compound & symmetry & system & method & remark & result & observed \\
\hline
YLaI2Cl4 & Amm2 & (104) facet & r2SCAN & - & γ_surf 0.08 J/m² & - \\
Li2TaNbO6 & R3 & - & DD-RSH-CAM with spin-orbit coupling & - & theoretical bandgap energy 6.13 eV & - \\
V16N17 & P-6m2 & - & r2SCAN & - & atomic volume 8.5 Å³/atom & - \\
SrTaO2N (strontium tantalum oxynitride) & Cmcm & - & HSE06 & - & theoretical Eg^dir 1.96 eV; theoretical band gap including spin-orbit coupling 1.94 eV & SrTaO2N (I4/mcm): optical gap 2.1 eV (powder, diffuse reflectance onset); SrTaO2N (perovskite, I4/mcm): optical gap 2.1 eV (powder, from absorption onset wavelength, diffuse reflectance) \\
Sn2ZnCdN4 & Pc & - & HSE06 & - & theoretical Eg^dir 1.07 eV; theoretical band gap including spin-orbit coupling 1.07 eV & - \\
Bi7Se11 & P3m1 & - & r2SCAN+rVV10 & - & ΔEf -0.39 eV per atom & - \\
Mn6Sr2Ba3KO18 & P6_3/mcm & - & r2SCAN & - & ΔEf -2.45 eV per atom & - \\
Al2GaLiO2N2 & P2_1 & - & a calculation of effective masses (r2SCAN on HSE06's structure, without spin-orbit coupling) & - & electron density-of-states effective mass 0.36 m₀; DOS effective mass md* for holes 2.48 m₀; mean hole effective mass mh* 1.19 m₀; minimum CB to CB+1 separation ΔE_min around the CBM 1.55 eV; minimum directional electron effective mass 0.34 m₀; electron effective mass in the heaviest direction 0.40 m₀ & - \\
α′-gallium sesquisulfide & Cc & - & r2SCAN+rVV10 & - & hole self-trapping energy 0.07 eV; depth of the in-gap state of the self-trapped hole 0.60 eV & - \\
Sn2InI5 & Cmcm & - & r2SCAN & - & atomic volume 47.5 Å³/atom & - \\
In4AsP3 & P-43m & - & HSE06 & - & theoretical Eg^dir 1.15 eV & - \\
ZnTa3 & P4/nmm & (001) facet & r2SCAN & on (001), next to Ta and Zn & final-state energy for H2O dissociation onto adjacent sites (r2SCAN) -1.61 eV & - \\
Ga11Os25Hf19 & Fmm2 & - & r2SCAN & - & atomic volume 16.1 Å³/atom & - \\
KOH (caustic potash) & P2_1/c & - & r2SCAN & - & crystal density 2.29 g/cm3; formation energy with respect to competing phases -184 meV per atom; cohesive energy per atom 3.45 eV per atom & KOH (P21/m): density 2.1 g/cm³ (specific gravity), cohesive energy 980.82 kJ/mol (298 K) \\
Li11N4H & P63mc & (21-30) surface & r2SCAN & - & γ_surf 0.66 J/m² & - \\
Mg7TeI12 & R-3 & - & r2SCAN+rVV10 & - & bulk modulus K 23 GPa & - \\
SnHgCs2Se4 & P2/c & - & r2SCAN+rVV10 & - & theoretical Eg^dir 2.00 eV & - \\
Ga3InSe5 & I2_12_12_1 & (010) facet & r2SCAN+rVV10 & may be polar & γ_surf 0.62 J/m² & - \\
InHg2LiS4 & Pmn2_1 & - & G0W0 from r2SCAN (with r2SCAN's spin-orbit coupling added) & - & theoretical lowest direct G₀W₀ quasiparticle gap including SOC 2.06 eV; theoretical difference between the direct and fundamental band gaps (G0W0+SOC) 0.00 eV & - \\
Mo8Si15P & P4mm & - & r2SCAN & - & shear modulus μ 188 GPa; Young's modulus 437 GPa & - \\
Hg3(BF4)2ClF3 & R-3 & - & HSE06+D3 & - & net spin moment 0.00 Bohr magnetons per atom & - \\
Mg4Bi2O9 & Pbcn & - & r2SCAN & - & net spin moment 0.00 Bohr magnetons per atom & - \\
Sn3SrO4 & P-62c & - & r2SCAN & - & bulk modulus K 44 GPa & - \\
GdNaCs2H6 & Fm-3m & - & r2SCAN+rVV10 & - & atomic volume 19.5 Å³/atom & - \\
HfCo2Ge & Fm-3m & (111) facet & r2SCAN & - & work function Φ 4.79 eV & - \\
BiCs3O & P3_1 & - & HSE06 & - & theoretical bandgap energy 1.26 eV & - \\
AuPdZr & Pnma & - & r2SCAN & - & bulk modulus K 165 GPa & - \\
Co2CrGe & Fm-3m & (110) surface & RPBE & on (110), next to Co and Cr & dissociative adsorption barrier of gas-phase N2 (RPBE) 0.67 eV; dissociation barrier of adsorbed N2 (RPBE) 1.09 eV; transition-state energy ETS for dissociative adsorption of N2 with the RPBE functional 0.67 eV; E_ads(dissociated N2, adjacent fragments, RPBE) -2.27 eV & - \\
Al2ReSi & P4_2nm & - & r2SCAN+rVV10 & - & ΔEf -0.22 eV per atom & - \\
NaGaGeO4 & I-4 & (100) surface & r2SCAN & - & ionization energy 7.21 eV & - \\
Ti2BN & Cmcm & - & r2SCAN & - & bulk modulus K 250 GPa & - \\
Zn2GeO4 (zinc orthogermanate) & R-3 & (21-31) facet & r2SCAN & - & ionization energy 6.79 eV & - \\